Calculated properties

CuMg14AlO16 (P4/mmm) was studied in GW (G0W0@r²SCAN), where its QP renormalization factor Z$_{VBM}$ equals 0.74 and its quasiparticle residue at the bottom of the conduction band equals 0.85. Within r²SCAN, Pd2Al13 (P-1) is found to have an average partial charge on palladium by Bader partitioning of -2.04 e and an average partial charge on aluminum by Bader partitioning of 0.31 e. HfTiN (Cmmm, No. 65) was studied in r²SCAN, where its modulus of the titanium nuclear quadrupole coupling e²Qq/h equals 30.2 MHz and its frequency of the uppermost Ti NQR line equals 6.25 MHz. Within r²SCAN, LaY$_2$Pd$_2$AgIn$_3$ (Amm2, No. 38) is found to have a C$_{44}$ of 36.3 GPa, a C$_{55}$ of 50.2 GPa and a C$_{66}$ of 40.3 GPa. Li2HgZnCl6 (R3) was studied in r²SCAN, where its shortest Zn–Cl bond length equals 2.38 angstrom, its shortest Li–Cl bond length equals 2.51 angstrom and its shortest Hg–Cl bond length equals 2.56 angstrom. Within r²SCAN, Ca$_2$Rh$_3$PdSb$_4$ (P$\bar{4}$m2, No. 115) is found to have a Ca 3d PDOS at E$_F$ (states/eV/Ca atom) of 0.33, a Rh 4d PDOS at E$_F$ (states/eV/Rh atom) of 0.62, a Pd 4d PDOS at E$_F$ (states/eV/Pd atom) of 0.33, a Sb 5s PDOS at E$_F$ (states/eV/Sb atom) of 0.052 and a Sb 5p PDOS at E$_F$ (states/eV/Sb atom) of 0.41. Within r²SCAN+U+rVV10, KMnCrCl6 (P-31c) is found to have a site-resolved magnetic moment (Mn) of 4.49 μ_B and a site-resolved magnetic moment (Cr) of 2.75 μ_B. InGaHfF$_6$ (C2, No. 5) was studied in r²SCAN + SOC, where its valence-band spin splitting equals 0.00 meV and its spin splitting Δ$_{CB}$ equals 56 meV. Y$_4$Rh$_2$Cu (R$\bar{3}$m, No. 166) was studied in r²SCAN, where its electronic density of states at the Fermi level N(E$_F$) equals 0.68 per eV per atom. ErCdGa (P-62m) was studied in r²SCAN, where its Ga 4p orbital occupancy per atom equals 3.0 and its E$_F$-referenced center of mass of the occupied Ga 4p partial DOS equals -2.43 eV. CaMn$_4$S$_8$ (R$\bar{3}$m, No. 166) was studied in r²SCAN, where its plasma frequency ω$_p$ equals 1.74 eV, its r.m.s. Fermi speed equals 2.66 ×10⁵ m/s, its ρ$_{0λ}$ product equals 45.3 ×10⁻¹⁶ Ω m², its lowest free-carrier plasma energy equals 0.91 eV, its maximum plasma frequency equals 2.03 eV and its product of resistivity and electron mean free path along the most favourable axis equals 34.0 ×10⁻¹⁶ Ω m². Ag$_3$Te (I4/mmm, No. 139) was studied in r²SCAN, where its R at λ = 450 nm equals 47 %, its R at λ = 550 nm equals 50 %, its R at λ = 633 nm equals 47 % and its R at λ = 650 nm equals 48 %. Within r²SCAN+rVV10, C$_{10}$H$_{11}$BrClNO$_3$ (P2$_1$, No. 4) is found to have an energy separation between the two highest valence bands of 0.00 eV. LiAg2US4 (P2/m) was studied in r²SCAN, where its energy above the ground-state hull equals 25 meV atom⁻¹, its cohesive energy E$_c$ equals 4.10 eV per atom, its crystal density equals 6.16 g/cm^3 and its formation energy E$_f$ calculated with spin–orbit coupling (SOC) equals -1.028 eV per atom. Within r²SCAN+rVV10, AcGaSe3 (C2/m) is found to have an electron effective mass along a direction 14° from [10$\bar{1}$] of 0.51 m₀, a m$_e$*[010] of 0.52 m₀ and an effective electron mass at 35° to the ab-plane normal of 0.72 m₀. CsAuTe (Pmma) was studied in r²SCAN+rVV10, where its Te 5p orbital occupancy per atom equals 4.8 and its normalized first moment of the occupied Te 5p projected density of states about the VBM equals -1.94 eV. Within r²SCAN, Ca$_2$WN$_3$ (P$\bar{1}$, No. 2) is found to have a band-gap shift per unit pressure of -2.9 meV/GPa, a calculated band-gap deformation potential dE_g/d ln V of 0.25 eV, a calculated a$_V$ (lowest direct gap) of 0.47 eV and a B of 87.7 GPa. Within r²SCAN, Pt$_3$ZnSi$_5$ (C2/c, No. 15) is found to have a volume of 15.9 Å³ per atom. Within r²SCAN, Ti$_3$SnN (Cmcm, No. 63) is found to have a volume of 14.9 Å³ per atom. Sr$_2$ScSnO$_6$ (Fm$\bar{3}$m, No. 225) was studied in r²SCAN, where its volume-normalised absorption cross-section of a small spherical particle in water over 400–700 nm equals 0.53 μm²/μm³ and its volume-normalised absorption cross-section of a small spherical particle in water over 700–1350 nm equals 15 μm²/μm³. Ca$_2$Au$_4$InGa$_3$ (P$\bar{4}$m2, No. 115) was studied in r²SCAN, where its dip position in the reflection spectrum equals 700 nm and its dip reflectivity R$_{dip}$ equals 61 %. Within r²SCAN, Fr2KPbF6 (Fm-3m) is found to have an E$_f$ of -2.69 eV per atom. Within r²SCAN, MgNiRuP2 (I-4m2) is found to have a Ni 3d orbital occupancy per atom of 8.9, an E$_F$-referenced center of mass of the occupied Ni 3d partial DOS of -2.75 eV, a Ru 4d orbital occupancy per atom of 7.6, an E$_F$-referenced center of mass of the occupied Ru 4d partial DOS of -3.42 eV, a P 3p orbital occupancy per atom of 3.7 and an E$_F$-referenced center of mass of the occupied P 3p partial DOS of -5.68 eV. Within r²SCAN+U+rVV10 shifted to the HSE06 gap, Tl$_2$VBr$_4$Cl$_2$ (C2/m, No. 12) is found to have a zero-frequency electronic refractive index of 2.38, an ε$_{inf}$ of 5.66, a 589 nm refractive index of 2.96, an optical anisotropy Δn in the long-wavelength limit of 0.149, a Δn at 589 nm of 0.525 and a direct optical absorption onset E$_{onset}$ at 1 μm⁻¹ of 1.89 eV.